First-principles data

DFT (r2SCAN) gives Mg2AgTlF6 [Fm-3m] a mean atomic volume of 12.8 Å3/atom.
r2SCAN+D4 gives BiTeBr [P3m1] a calculated offset of the lowest direct gap above the band gap Eg in a free-standing single layer of 0.28 eV, a monolayer ionization potential of 6.39 eV, a vacuum potential step across an isolated monolayer of 0.81 eV, a calculated band gap shift of the free-standing single layer relative to the bulk of 0.49 eV and an isolated-layer net areal moment density m/A of 0 μB per nm².
r2SCANh predicts that InMnNa2 [F-43m] has a formation energy from the elements of 0.01 eV atom⁻¹.
DFT (r2SCAN) predicts that GaRh4Mn2Ge [P4/nmm] has a formation energy from the elements of -0.66 eV atom⁻¹.
DFT (r2SCAN) predicts that Sn7In11Zn7P25 [P1] has a density ρ of 4.61 g/cm³, an E_hull (compound itself excluded from the hull) of 6 meV/atom and a cohesive energy of 3.20 eV atom⁻¹.
DFT (r2SCAN) gives SnNiCa [P2_1/c] a net spin moment of 0.00 μ_B/atom.
hybrid DFT (HSE06) gives 4H-barium manganite a calculated band gap Eg of 3.48 eV.
DFT (r2SCAN) predicts that PdCuCsF6 [C2/c] has a density ρ of 4.73 g/cm³ and a cohesive energy of 3.57 eV atom⁻¹.
hybrid DFT (HSE06) predicts that BiLiK2 [P6/mmm] has a calculated lowest direct bandgap of 1.06 eV.
DFT (PBE) gives Fe2Ir2Al [I4/mmm] a formation energy from the elements of -0.38 eV atom⁻¹.
DFT (r2SCAN) gives β-MgAgSb [P4/nmm] a net spin moment of 0.00 μ_B/atom.
DFT (PBE) gives K2NiF4 [I4/mmm] a formation energy from the elements of -2.36 eV atom⁻¹.
r2SCAN+U predicts that K5Ni2F12 [R3m] has a formation energy from the elements of -2.50 eV atom⁻¹.
DFT (PBE) gives Ca2Tl2Se3 [R-3m] a formation energy from the elements of -1.31 eV atom⁻¹.
DFT (r2SCAN) gives Fe3VTa2 [P6_3/mmc] a max. atomic moment of 2.33 μB, a magnetization of 0.00 T, a spin polarization ratio at the Fermi energy (absolute value) of 0.0 % and an E(lowest non-FM order) − E(FM) of -41 meV per magnetic atom.
hybrid DFT (HSE06) gives CsMg4Sb2P [P4/mmm] a calculated band gap Eg of 1.35 eV.